DFT results

| formula | system | method | remark | result |
|---|---|---|---|---|
| clean W(100) | one impact of a neutral 25 eV He atom, normal incidence, impact parameters 1.27 Å to top-layer W and 1.01 Å to W at depth 1.5 Å, slab at 0 K, depth measured from the topmost host atom, positive inward | r²SCAN molecular dynamics | one trajectory, not a mean | substrate kinetic energy E$_k$ at 0.4 fs 0.00 eV; substrate kinetic energy E$_k$ at 2.2 fs 0.00 eV; substrate kinetic energy E$_k$ at 4.1 fs 0.00 eV; substrate kinetic energy E$_k$ at 6 fs 0.00 eV; substrate kinetic energy E$_k$ at 8 fs 0.00 eV; substrate kinetic energy E$_k$ at 10.1 fs 0.05 eV |
| clean Pt(111) | one impact of a neutral 6.8 eV Xe atom, 30° off-normal incidence, aimed along a line 1.76 Å from one top-layer Pt atom and 1.02 Å from another, substrate temperature 0 K, depths relative to the highest substrate atom, negative above it | r²SCAN molecular dynamics | one trajectory, not a mean | substrate kinetic energy E$_k$ at 377.7 fs 1.99 eV; substrate kinetic energy E$_k$ at 419.7 fs 1.28 eV |